Calculated properties

At the PBEsol+DMFT level, a neutral Gd_Mn center in GdMnGe2O7 (#67) (supercell size: 44 atoms) shows a largest long-lived d-shell local moment in the paramagnetic state of 3.917 μB and a largest instantaneous d-electron local moment of 3.993 μB.

At the PBEsol+DMFT level, a neutral Cu_Ga center in CuMnGaS3 (#1) (supercell size: 36 atoms) shows a largest long-lived d-shell local moment in the paramagnetic state of 4.676 μB and a largest instantaneous d-electron local moment of 4.713 μB.

According to PBEsol+DMFT, Nb4V2CN5 (#156) has a largest long-lived d-shell local moment in the paramagnetic state of 0.183 μB and a largest instantaneous d-electron local moment of 1.716 μB.

According to PBEsol+DMFT, a 2D slab of titanium trichloride has a largest long-lived d-shell local moment in the paramagnetic state of 0.943 μB and a largest instantaneous d-electron local moment of 1.420 μB.

According to PBEsol+DMFT, HfNbMnCo (#216) has a largest long-lived d-shell local moment in the paramagnetic state of 0.633 μB and a largest instantaneous d-electron local moment of 1.826 μB.

At the PBEsol+DMFT level, H4MnO2Br2 (C2/m) (remark: not the ground state) shows a largest long-lived d-shell local moment in the paramagnetic state of 4.865 μB and a largest instantaneous d-electron local moment of 4.878 μB.

At the PBEsol+DMFT level, Pd2Sn4Sb (R-3m) shows a largest long-lived d-shell local moment in the paramagnetic state of 0.002 μB and a largest instantaneous d-electron local moment of 0.701 μB.

According to PBEsol+DMFT, LaFe4Al8 (C2/m) has a largest long-lived d-shell local moment in the paramagnetic state of 1.084 μB and a largest instantaneous d-electron local moment of 1.968 μB.

According to PBEsol+DMFT, ordered TiMoS3.5Te0.5 (#156) has a largest long-lived d-shell local moment in the paramagnetic state of 0.312 μB and a largest instantaneous d-electron local moment of 1.738 μB.